Calculations on Ca on Al's site next to Ge on Al's site in α-Al2O3 in R-3c (charge -1, spin 1/2, about C3 symmetry, nucleus: O with 4 Al at 1.82 to 2.00 Å, 4.23 Å from the atom with the most spin, mean of 3 alike) with HSE (remark: this charge is never the stable one) yield a smallest-magnitude principal value of the ¹⁷O hyperfine tensor of -5.18 MHz, a ¹⁷O A-tensor eigenvalue of intermediate magnitude of -5.24 MHz, a principal component of A(¹⁷O) with the largest absolute value of -7.53 MHz and a core-polarization contribution to the ¹⁷O isotropic hyperfine coupling constant of 0.44 MHz.
With HSE, we obtain for a Ga–Ga defect pair (Ga<sub>Zr</sub>–Ga<sub>Zr</sub>) in monoclinic ZrO<sub>2</sub> in P2<sub>1</sub>/c (charge -1, spin 1/2, about C1 symmetry, nucleus: O with 1 Ga at 1.91 Å and 2 Zr at 2.17 to 2.22 Å, 2.5 Å from the atom with the most spin) (remark: this charge is never the stable one) a smallest-magnitude principal value of the ¹⁷O hyperfine tensor of -5.59 MHz, a ¹⁷O A-tensor eigenvalue of intermediate magnitude of -6.12 MHz, a principal component of A(¹⁷O) with the largest absolute value of -65.9 MHz and a core-polarization contribution to the ¹⁷O isotropic hyperfine coupling constant of 16.6 MHz.
With HSE, we obtain for an Y–Sn defect pair (Y<sub>Hf</sub>–Sn<sub>Hf</sub>) in monoclinic HfO<sub>2</sub> (charge +1, spin 1, about C1 symmetry, nucleus: O with 2 Hf at 2.11 to 2.20 Å and 1 Y at 2.25 Å, with the most spin) a smallest-magnitude principal value of the ¹⁷O hyperfine tensor of 37.1 MHz, a ¹⁷O A-tensor eigenvalue of intermediate magnitude of 37.8 MHz, a principal component of A(¹⁷O) with the largest absolute value of -139 MHz and a core-polarization contribution to the ¹⁷O isotropic hyperfine coupling constant of 49.9 MHz.
With HSE, we obtain for a Si–N defect pair (Si<sub>Hf</sub>–N<sub>O</sub>) in hafnon (HfSiO<sub>4</sub>) (charge -2, spin 1/2, about C1 symmetry, nucleus: O with 1 Si at 1.60 Å and 1 Hf at 2.01 Å, 2.55 Å from the atom with the most spin) a smallest-magnitude principal value of the ¹⁷O hyperfine tensor of -11.7 MHz, a ¹⁷O A-tensor eigenvalue of intermediate magnitude of -11.8 MHz, a principal component of A(¹⁷O) with the largest absolute value of -21.9 MHz and a core-polarization contribution to the ¹⁷O isotropic hyperfine coupling constant of 2.27 MHz.